Nb₇Ge (space group P4/nmm, No. 129) by DFT-r2SCAN → total magnetic moment per atom 0.0 μ_B/atom
Al₃C₂ (space group R-3m, No. 166), spin polarization neglected by DFT-r2SCAN → density 2.89 g/cm3, crystal binding energy relative to isolated atoms 5.37 eV atom⁻¹, DOS at the Fermi level 0.031 per eV per atom
HgAlSiSb3 (space group P4/nmm) by r2SCAN+rVV10 → V/N 24 Å^3/atom
EuYBiAuO6 (space group P1) by DFT-r2SCAN → V/N 14 Å^3/atom
Li22Cu4O13 (space group C2/m) by DFT-r2SCAN → E_form -1.7 eV atom⁻¹
Hg2MnF6 (space group P-1) by r2SCAN+U+rVV10 → calculated electronic band gap 0.2 eV
TiP₂Se₆ (space group R3, No. 146) by r2SCANh → E_form -0.5 eV atom⁻¹
Y₂NiF₈ (space group C2/m, No. 12) by r2SCAN+U (remark: the magnetic order is undecided) → total magnetic moment per atom 0.0 μ_B/atom
NiPd₃Cu₂ (space group P4/mmm, No. 123) by DFT-PBEsol → calculated electronic band gap 0.0 eV
Ag3Sn6As (space group P-4) by DFT-r2SCAN → density 6.46 g/cm3, E_hull (compound itself excluded from the hull) 82 meV per atom, crystal binding energy relative to isolated atoms 3.04 eV atom⁻¹, DOS at the Fermi level 0.16 per eV per atom
AgGaNb₂S₅ (space group P31m, No. 157) by r2SCAN+rVV10 → total magnetic moment per atom 0.0 μ_B/atom
TiGe₃ (space group P-1, No. 2) by DFT-r2SCAN → E_form -0.2 eV atom⁻¹
delafossite copper aluminum oxide (space group R-3m, No. 166) by r2SCAN+U → calculated electronic band gap 2.6 eV
FeHgSn₂ (space group P-3m1, No. 164) by DFT-r2SCAN → largest atom-resolved magnetic moment 2.69 μB, saturation magnetic polarisation J_s 0.00 T, Fermi-level spin polarization magnitude 0.00 %, ferromagnetic stabilization energy relative to the lowest competing magnetic order -14 meV per magnetic atom
ScMg2Si2 (space group P63/mmc) by DFT-r2SCAN → density 2.37 g/cm3, E_hull (compound itself excluded from the hull) 156 meV per atom, crystal binding energy relative to isolated atoms 3.67 eV atom⁻¹, DOS at the Fermi level 0.17 per eV per atom
BiMnF₆ (space group P2₁/m, No. 11) by r2SCAN+U+rVV10 → V/N 13 Å^3/atom